First-principles data

HSE06+BSE predicts that TlHF2 (space group R-3m) (+1% [0001] uniaxial strain, lateral dimensions fixed) has a binding energy E_bind of the lowest momentum-direct exciton of 1.048 eV, a first bright exciton energy EX of 4.532 eV and a n_BSE(589 nm) of 1.812.
PET-OMat-S (machine-learned potential) predicts that Ti3Pt2Au (space group P4/mmm) (remark: without LO-TO splitting) has a maximum zone-center phonon frequency (no LO-TO splitting) of 218 cm⁻¹.
MACE-MPA-0 (machine-learned potential) gives MgRh2O6 (space group P-31m) a bulk elastic modulus of 113 GPa.
PBEsol predicts that Hf2MoC3 (space group C2/m) has a computed band gap of 0.00 eV.
PBEsol gives SrIr3Ga2 (space group P6/mmm) a c44 of 82.59 GPa, a direction-averaged Drude plasma frequency of 5.520 eV, an intraband plasma frequency ωp (E ∥ ab) of 3.925 eV, a free-carrier plasma energy in the c direction of 7.785 eV, a (ρλ)_avg over directions of 11.06 10⁻¹⁶ Ω m² and a product of resistivity and electron mean free path in the ab plane of 15.90 10⁻¹⁶ Ω m².
PET-OMat-S (machine-learned potential) predicts that HfTi2Zn3 (space group P4/mmm) has a wavenumber of the lowest-lying optical phonon at the Brillouin zone centre (negative if imaginary) of 96.66 cm⁻¹.
LAK gives Fr2CsCuF6 (space group Fm-3m) (remark: doubtful: it includes the strain energy of another functional's geometry) a ΔHf of -2.65 eV atom⁻¹.
HSE06 predicts that KLaTl2I6 (space group R3) has a ΔHf of -1.40 eV atom⁻¹.
PBEsol gives ZrTiGe (space group P4/nmm) a transverse sound velocity vt of the polycrystalline aggregate of 3.249 km/s and a ΘD (elastic) of 414.3 K.
r²SCAN predicts that BaCaLaNbO6 (space group Cm) has an average nearest-neighbor distance around Ba (CN = 5) of 2.730 Å and an average nearest-neighbor distance around Ca (CN = 5) of 2.414 Å.
r²SCAN+D3(BJ) gives Nb3S5Te (space group Cm) a ΔHf of -1.15 eV atom⁻¹.
HSE06 predicts that AlB2-type titanium diboride (space group P6/mmm) (uniaxial strain ε = -1.5% along [11-20]) has a computed band gap of 0.00 eV. In experiments on unstrained TiB2 (P6/mmm), the band gap is 0 eV (a metal, no gap).
PET-OMAD-S (machine-learned potential) predicts that SrMg2Sn2 (space group I4/mmm) has a c44 of 19.49 GPa, a VRH Poisson's ratio of 0.282, a speed of sound (longitudinal, polycrystalline) of 3.796 km/s, a transverse sound velocity vt of the polycrystalline aggregate of 2.092 km/s and a ΘD (elastic) of 230.4 K.
MS-B86bl predicts that ZrTiNi4Si4 (space group Cmmm) has a ΔHf of -0.71 eV atom⁻¹.
PBEsol predicts that TiZrCGe (space group P-6m2) has a mean atomic volume of 14.6 Å^3/atom.
PET-MAD-S 1.6 (machine-learned potential) predicts that Lu2AsTe (space group R-3m) has a ΔHf of -1.59 eV atom⁻¹.